A (100)-oriented surface of MgSiTe₄Tl₂ (I4̄2m, no. 121) (16.7 Å thick) was studied in r²SCAN+SOC (remark: doubtful: it includes the strain energy of another functional's geometry), where its surface energy equals 0.2 J/m2.

Within r2SCAN meta-GGA, the (110) surface of AgInBi (F-43m) (9.6 Å film) is found to have a surface energy of 0.4 J/m2.

Within r2SCAN meta-GGA, a (001)-oriented surface of BiO₆Pb₂Ru (P2₁/c, no. 14) (4.2 Å thick) (remark: not the ground state) is found to have a surface energy of 0.8 J/m2.

Within r²SCAN+D4, a (112̄0)-oriented surface of BiLuO₃ (R3c, no. 161) (11.8 Å thick) is found to have a surface energy of 1.2 J/m2.

Within PET-OMAD-S (machine-learned potential), a (112̄0)-oriented surface of AgAu₂CaZn₂ (P3̄m1, no. 164) (8.9 Å thick) is found to have a surface energy of 1.0 J/m2.

The (010) surface of CdZnS2 (Pmc21) (6.9 Å film) was studied in r²SCAN+D3(BJ), where its surface energy equals 0.6 J/m2.

A (010)-oriented surface of AlCaNi (Pbcm, no. 57) (7.5 Å thick) was studied in HSE06 hybrid DFT (remark: doubtful: it includes the strain energy of another functional's geometry), where its surface energy equals 1.3 J/m2.

The (100) surface of SrScSb (P4/nmm) (11.3 Å film) was studied in HSE06 hybrid DFT (remark: doubtful: it includes the strain energy of another functional's geometry), where its surface energy equals 0.8 J/m2.

A (010)-oriented surface of Cd₃SeTe₂ (Cc, no. 9) (13.5 Å thick) was studied in HISS (remark: doubtful: it includes the strain energy of another functional's geometry), where its surface energy equals 0.3 J/m2.

Within HISS, a (100)-oriented surface of ordered InP₀.₄As₀.₂Sb₀.₄ (Imm2, no. 44) (4.4 Å thick) (remark: doubtful: it includes the strain energy of another functional's geometry) is found to have a surface energy of 0.5 J/m2.

A (010)-oriented surface of ordered Sn₀.₅Si₀.₅O₂ (Cmmm, no. 65) (6.4 Å thick) was studied in MACE-MPA-0 (machine-learned potential), where its surface energy equals 0.9 J/m2.

A (100)-oriented surface of B₂PbSe₄ (I422, no. 97) (7.4 Å thick) was studied in DFT (PBEsol), where its surface energy equals 0.2 J/m2.

Within HSE06 hybrid DFT, a (010)-oriented surface of AsB₃NP (Cm, no. 8) (5.9 Å thick) (remark: doubtful: it includes the strain energy of another functional's geometry) is found to have a surface energy of 0.1 J/m2.

A (110)-oriented surface of BPSi₂ (I4̄2d, no. 122) (5.3 Å thick) was studied in SevenNet-l3i5 (machine-learned potential), where its surface energy equals 1.3 J/m2.

A (001)-oriented surface of cubic chromium(III) nitride (6.1 Å thick) was studied in DFT-LDA (remark: not the ground state; doubtful: it includes the strain energy of another functional's geometry), where its surface energy equals 1.7 J/m2.

Within r²SCAN+SOC, a (010)-oriented surface of Hf₃N₆TaTi₂ (C2/m, no. 12) (14.0 Å thick) (remark: doubtful: it includes the strain energy of another functional's geometry) is found to have a surface energy of 2.7 J/m2.